| Crystal | Space group | System | Theory | Surface energy [J/m²] |
|---|---|---|---|---|
| Ir<sub>3</sub>B<sub>2</sub> | Imma, #74 | (001) facet, terminated by 2 Ir, with B beneath | r²SCAN | 2.12 |
| La<sub>3</sub>NiPd | C2/m, #12 | (001) facet, Pd-terminated, with La beneath | r²SCAN | 0.85 |
| Zn<sub>4</sub>Ta<sub>2</sub>O<sub>9</sub> | P-3c1, #165 | (10-11) facet, terminated by O (out of 3 O), with Zn (out of Zn<sub>2</sub>Ta), O, 2 O, ZnTa (out of Zn<sub>2</sub>Ta), 2 O (out of 3 O) and Zn<sub>2</sub>Ta beneath | r²SCAN | 0.97 |
| TiNiGe | Pnma, #62 | (210) facet, Ge-terminated, with Ti beneath | r²SCAN | 1.88 |
| Pb<sub>5</sub>ZrTi<sub>4</sub>O<sub>15</sub> | Cmm2, #35 | (010) facet, terminated by half a plane of O, with PbTiO, 2 O, PbTiO, 2 O and PbZrO beneath | r²SCAN | 1.07 |
| Sc<sub>2</sub>GeO<sub>5</sub> | C2/c, #15 | (001) facet, terminated by half a plane of O, with GeO, Sc, half a plane of O and O beneath | r²SCAN | 1.14 |
| Ba<sub>2</sub>CrNbO<sub>6</sub> | P6<sub>3</sub>/mmc, #194 | (10-12) facet, terminated by half a plane of O, with Nb beneath | r2SCAN+U | 1.51 |
| BiSb3S6 | P21/m | (001) surface, ending in S over S and Sb | r2SCAN+rVV10 | 0.29 |
| KNaTeO₃·3H₂O | P31c, no. 159 | (101̄0)-oriented surface, 2 O termination above H | r²SCAN | 0.34 |
| CdPd<sub>3</sub>O<sub>4</sub> | Pm-3n, #223 | (110) facet, terminated by half a plane of CdO<sub>2</sub>, with Pd beneath | r²SCAN | 1.52 |
| vacancy-ordered double perovskite Rb<sub>2</sub>TiBr<sub>6</sub> | - | (111) facet, RbBr<sub>3</sub>-terminated, with Ti beneath | r2SCAN+rVV10 | 0.16 |
| Ga<sub>4</sub>SnSb<sub>2</sub>Se | I-42m, #121 | (001) facet, terminated by half a plane of Sb, with 2 Ga beneath | r2SCAN+rVV10 | 0.90 |
| Sc<sub>2</sub>MgO | R-3m, #166 | (10-11) facet, terminated by half a plane of Mg, with Sc beneath | r²SCAN | 1.27 |
| BaPr<sub>2</sub>ZnO<sub>5</sub> | I4/mcm, #140 | (101) facet, terminated by half a plane of O, with Pr beneath | r²SCAN | 1.19 |
| Ca<sub>2</sub>Sb<sub>2</sub>S<sub>5</sub> | P2<sub>1</sub>/c, #14 | (001) facet, Sb-terminated, with S, Sb and S beneath | r2SCAN+rVV10 | 0.45 |
| BaSr2O3 | Immm | (001) surface, ending in half a plane of BaO over Sr | r²SCAN | 0.69 |
| CoNi<sub>2</sub> | Immm, #71 | (001) facet, Ni-terminated, with Co beneath | r²SCAN | 2.56 |
| La<sub>3</sub>CrWO<sub>6</sub>S<sub>3</sub> | P6<sub>3</sub>/m, #176 | (11-20) facet, terminated by half a plane of La, with S beneath | r²SCAN | 0.91 |
| TbCuS<sub>2</sub> | P2<sub>1</sub>/c, #14 | (010) facet, Tb-terminated, with S beneath | r²SCAN | 0.96 |
| SmRu<sub>2</sub>B<sub>2</sub> | Fddd, #70 | (111) facet, Sm-terminated, with B beneath | r²SCAN | 1.85 |
| BaCaGeS₄ | P2₁/m | (010) face, terminated by half a plane of S over BaCaGeS₂ and 2 S | r2SCAN+rVV10 | 0.44 |
| Y<sub>3</sub>As<sub>2</sub>P | P-3m1, #164 | (10-10) facet, terminated by Y (out of YAs), with As (out of YAs) and YP beneath | r²SCAN | 1.63 |
| NaNdSe<sub>2</sub> | R-3m, #166 | (10-14) facet, NaNdSe<sub>2</sub>-terminated, with NaNdSe<sub>2</sub> beneath | r2SCAN+rVV10 | 0.53 |
| ZrMoP | P-62m | (10-10) surface, ending in Zr over P | r²SCAN | 2.33 |
| CuGa<sub>4</sub>AlTe<sub>8</sub> | P-42m, #111 | (001) facet, terminated by half a plane of Cu, with 2 Te beneath | r2SCAN+rVV10 | 0.37 |
| titanite-type CaAlSiO<sub>4</sub>F | - | (100) facet, O-terminated, with O and CaAlSiF beneath | r²SCAN | 0.99 |
| Bi5Ir2O12 | C2/m | (100) surface, ending in 2 Bi over 2 O | r²SCAN | 0.56 |
| La3NbO7 | Pnma | (010) surface, ending in La over 2 O | r²SCAN | 1.42 |
| UMn2Ge2 | I4/mmm | (103) surface, ending in Mn over Ge | r²SCAN | 1.23 |
| spurrite (Ca<sub>5</sub>Si<sub>2</sub>O<sub>8</sub>(CO<sub>3</sub>)) | - | (010) facet, terminated by half a plane of Ca<sub>4</sub>O<sub>2</sub>, with CaO<sub>2</sub>, CaO<sub>4</sub>, O<sub>2</sub>C, SiO, Ca<sub>2</sub>Si<sub>2</sub>O<sub>2</sub>, SiO, O<sub>2</sub>C, CaO<sub>4</sub>, CaO<sub>2</sub>, Ca<sub>4</sub>O<sub>2</sub> and CaO<sub>2</sub> beneath | r²SCAN | 0.81 |
| HfAu<sub>4</sub>In | C2/m, #12 | (20-1) facet, terminated by half a plane of Au<sub>2</sub>In, with HfAu<sub>2</sub> beneath | r²SCAN | 1.35 |
| SnBrCl | Pnma, #62 | (101) facet, terminated by 2 Br, with Sn beneath | r2SCAN+rVV10 | 0.19 |